First-principles data

Q: What does r2SCAN meta-GGA give for rhombohedral Sr₂Mg₃Cd (R3̄m)?
A: The reflectance (450 nm) is 52 %, the reflectance (550 nm) is 76 %, the reflectance (633 nm) is 81 % and the reflectance (650 nm) is 81 %.

Q: What does r2SCAN meta-GGA give for orthorhombic Ca₂Pt₃Sn₅ (Pnma)?
A: The formation energy is -0.77 eV/atom.